Computed values

r2SCAN meta-GGA predicts that the (0001) surface of 3R-LiTiS2 (R-3m) has a work function of 2.47 eV.